{"formula": "magnesium zinc ruthenium oxide Mg31Zn8RuO40", "sg": "P4/m", "case": "H_i center", "xc": "the study of a defect in DD-RSH-CAM (with r2SCAN's lattice and size correction)", "defect's donor level by DD-RSH-CAM, below the conduction-band bottom [eV]": 1.95, "defect's acceptor level by DD-RSH-CAM, above the valence-band top [eV]": 3.12, "defect's deepest level by DD-RSH-CAM, from the nearer band edge [eV]": 1.95, "formation energy of interstitial H⁺ at the valence-band top, from H2 gas, by DD-RSH-CAM [eV]": 1.05}
{"formula": "KNa11BiNb3O16(110) surface", "sg": "Cm", "xc": "DFT (r2SCAN)", "remark": "may be polar", "surface energy [J/m²]": 0.9}
{"formula": "Re2O5F", "sg": "P4/mmm", "xc": "DFT (r2SCAN)", "shear modulus [GPa]": 112, "Young's modulus [GPa]": 289}
{"formula": "erbium rhodium boride Er5Rh2B8", "sg": "P-3m1", "case": "element: Rh", "xc": "DFT (r2SCAN)", "surface energy of the lowest termination of the easiest face [J/m²]": 1.10, "work function of the lowest termination of the easiest face [eV]": 4.50, "share of Rh in the easiest face as seen from above [%]": 88}
{"formula": "thulium copper oxide TmCuO2", "sg": "P2/c", "xc": "DFT (r2SCAN)", "remark": "4f moments left out", "net moment [μB per atom]": 0.0}
{"formula": "LiAg3Mg4Zn4Al4O16", "sg": "P1", "xc": "DFT (r2SCAN)", "density [g/cm³]": 4.59, "energy above competing phases [meV/atom]": 77, "cohesive energy [eV/atom]": 4.84}
{"formula": "Sc-Hf-Co compound Sc3Hf6Co8", "sg": "I4/mmm", "xc": "DFT (r2SCAN)", "net moment [μB per atom]": 0.4}
{"formula": "magnesium rhodium telluride Mg2RhTe3", "sg": "P6_3/mmc", "xc": "DFT (r2SCAN)", "largest atomic moment [μB]": 0.58, "magnetisation [T]": 0.08, "size of the spin polarisation at Fermi level [%]": 80, "lead of parallel spins over the best other order [meV per magnetic atom]": 5}
{"formula": "Hf6Pd4Pt4Al3Sn3", "sg": "P-4m2", "xc": "DFT (r2SCAN)", "remark": "with spin-orbit coupling", "energy above competing phases [meV/atom]": 41}
{"formula": "platinum aluminum silicide PtAlSi", "sg": "F-43m", "xc": "RPA on RPBE's orbitals, for r2SCAN's lowest face", "surface energy by the RPA [J/m²]": 1.45}
{"formula": "SrLaGaTiO6(01-15) surface", "sg": "R3", "xc": "DFT (r2SCAN)", "surface energy [J/m²]": 1.2}
{"formula": "Rb2CdZnH2Te2", "sg": "Pna21", "xc": "r2SCAN+rVV10", "shear modulus [GPa]": 15, "Young's modulus [GPa]": 37}